## HfPo2Te3 in Cmcm
vdW-DF3-opt2 results
density: 7.83 g/cm³
states at Fermi level: 0.12 per eV per atom

## InTe in Fm-3m
DFT (r2SCAN) results
density: 6.66 g/cm³
energy above competing phases: 90 meV/atom
cohesive energy: 2.72 eV/atom
states at Fermi level: 0.46 per eV per atom
experimental value: InTe (I4/mcm): density 6.29 g/cm³ (298 K)

## Y3SbO3 in Pnma
DFT (r2SCAN) results
density: 5.58 g/cm³
cohesive energy: 6.47 eV/atom

## InGaSe2 in R3m
DFT (r2SCAN) results
density: 5.06 g/cm³
energy above competing phases: 30 meV/atom
cohesive energy: 3.23 eV/atom

## HfSn2O4 in P42/mbc
r2SCAN+rVV10 results
density: 6.73 g/cm³
energy above competing phases: 98 meV/atom
cohesive energy: 5.97 eV/atom

## Nb3V3O8 in P21/m
r2SCAN+U results
density: 5.93 g/cm³

## AcSb in Fm-3m
DFT (r2SCAN) results
density: 7.35 g/cm³
cohesive energy: 4.55 eV/atom

## BiTh3Te2 in P4/mmm
r2SCAN+rVV10 results
density: 11.04 g/cm³
energy above competing phases: 14 meV/atom
cohesive energy: 5.47 eV/atom
states at Fermi level: 0.51 per eV per atom